Simulation summary

PET-OMat-S (machine-learned potential) run on CoGe2IrY [I-4m2] finished: bulk modulus B0 = 135 GPa
WC run on In9MoNb2 [Fmmm] (remark: doubtful: it includes the strain energy of another functional's geometry) finished: E_f = 0.1 eV per atom
r²SCAN run on F6MnV [R-3] finished: maximum site-projected spin moment = 4.163 μ_B
GGA-PBEsol run on Hf2OTi2 [P4/mmm] finished: cell volume per atom = 16 A^3/atom
r²SCAN run on ordered GaP0.5As0.25Sb0.25 [P3m1], under uniaxial strain of +2% in the [1-100] direction, other dimensions fixed finished: mean nearest-neighbour (NN) spacing = 2.426 Å, shortest P–neighbor distance in the first coordination shell = 2.366 Å, maximum first-shell P–neighbour separation r_max = 2.457 Å
GGA-PBEsol run on Ag2MnSe4Sn [I-42m], using the Ag2CdSnSe4 cell parameters finished: net spin moment = 0.6 μ_B/atom
WC run on ordered Mg0.5Hg0.5S [R-3m] finished: lowest zone-center optical phonon frequency (negative if imaginary) = 82.05 cm⁻¹
optPBE-vdW run on Mg5ZnO6 [P-4m2], at 3 GPa finished: calculated band gap Eg = 2.5 eV
LDA run on BrCl3Fr6H2 [Cm], +3% (100) biaxial strain, out-of-plane dimension fixed finished: calculated Eg (direct) = 2.245 eV
PET-OMAD-S (machine-learned potential) run on In2Ga2AlAs5 [I-4m2] finished: lowest zone-center optical phonon frequency (negative if imaginary) = 43.85 cm⁻¹
AM05 run on BaO18Pb2V6 [C2] finished: calculated band gap Eg = 2.7 eV
SevenNet-0 (machine-learned potential) run on Al3CrGa [R-3m] finished: modulus of rigidity (Hill average) = 49.36 GPa, Hill-averaged Young's modulus = 129.1 GPa, Γ-point frequency of the computational cell's topmost phonon branch = 429.2 cm⁻¹, Voigt-Reuss-Hill Poisson ratio ν_VRH = 0.308, longitudinal acoustic velocity (polycrystalline average) = 6.860 km s⁻¹, S-wave velocity of the polycrystalline material = 3.616 km s⁻¹
LDA run on VFe3 [Pm-3m], +1% uniaxial strain along [111], other dimensions held (remark: doubtful) finished: average DOS within approximately ±0.2 eV of the Fermi level = 1.363 states/eV per atom, mean magnitude of the group velocity on the Fermi surface = 2.572 10⁵ m/s, spin polarization P close to the Fermi level = -25.97 %, maximum site-projected spin moment = 1.617 μ_B
TM run on HfOsP [P-62m] finished: calculated band gap Eg = 0.0 eV; vs expt.: band gap 0 eV (Fe2P type, a metal, no gap)
MS-B86bl run on ordered Sr0.5Ca0.5Y2Ag2Au [Imm2] finished: average DOS within approximately ±0.4 eV of the Fermi level = 0.657 states/eV per atom, E_mix (ref. CaY2Ag2Au and SrY2Ag2Au, both I4mm) = 3.551 meV per atom
GGA-PBEsol run on TiGe2O6 [P-31m] finished: bulk modulus B0 = 235 GPa